Calculated properties

compound; case; method; remark; B_H [GPa]; G_H [GPa]
polar orthorhombic (Pca21) ZrO2 with Sr on 6.25% of the cation sites and compensating vacancies on 3.12% of the O sites; stress-free, one quasi-random Zr30Sr2O62 cell; DFT (r2SCAN); not checked against measurements; 185; 90
ZrO2:(Al,F) in the polar Pca2₁ phase, 12.5% cation-site Al and 6.25% anion-site F; σ = 0, single SQS configuration, Zr28Al4O60F4; DFT (LDA); "not checked against measurements; the polar phase is strongly distorted; a more distorted form of the stress-free polar phase is lower; uncertain, as one strain is very soft"; 170; 79
Hf0.5Zr0.5O2:(Ta,N) in the polar Pca2₁ phase, 3.12% cation-site Ta and 1.56% anion-site N; σ = 0, single SQS configuration, Zr16Hf15TaO63N; r2SCAN+rVV10; not checked against measurements; 221; 115
monoclinic (P21/c) ZrO2 with Ga on 6.25% of the cation sites and compensating vacancies on 1.56% of the O sites; stress-free, one quasi-random Zr30Ga2O63 cell; r2SCAN+rVV10; not checked against measurements; 181; 83
HfO2:Si (polar orthorhombic, Pca2_1) with Si on 6.25% of cation sites and 3.12% of O sites vacant, the vacancies uncompensated; σ = 0, single SQS configuration, Hf30Si2O62; r2SCAN+rVV10; not checked against measurements; 214; 104
Sn-doped monoclinic ZrO2 (P21/c) with 6.25% of cation sites doped and uncompensated O vacancies on 1.56% of O sites; σ = 0, single SQS configuration, Zr30Sn2O63; r2SCAN+rVV10; not checked against measurements; 154; 87
Y,Sc-codoped polar orthorhombic (Pca2_1) HfO2 with Y on 3.12% and Sc on 3.12% of the cation sites and compensating vacancies on 1.56% of the O sites; σ = 0, single SQS configuration, Hf30YScO63; DFT (LDA); not checked against measurements; 233; 112
tetragonal (P42/nmc) Hf0.5Zr0.5O2 with Ce on 6.25% of the cation sites; stress-free, one quasi-random Hf15Zr15Ce2O64 cell; r2SCAN+rVV10; not checked against measurements; 197; 72